When rhombohedral KOsF6 (potassium hexafluoroosmate(V)) (R-3) is calculated with r²SCAN, the onset of strong absorption (10 per μm) is 4.499 eV, the reflectance at 589 nm is 6.965 %, the refractive index at 589 nm is 1.717, the extinction coefficient at 589 nm is 0.000, the refractive index at 193 nm is 1.430 and the extinction coefficient at 193 nm is 0.171.

We ran HSE06 on tetragonal WRhNi2 (I4/mmm) (biaxial ε∥ = -0.5%, (100) plane) and found that its computed band gap is 0.0 eV.

When monoclinic Mg2CdGeSe4 (Cm) is calculated with rev-vdW-DF2, the volume is 22 Å³/atom.

We ran PBEsol on triclinic BaSc2Te4O12 (P-1) (-2.4% [100] uniaxial strain) and found that its median energy of the optical transitions is 6.782 eV, its energy relative to the unstrained cell is 1.976 meV/atom and its uniaxial stress, positive in tension is -1.565 GPa.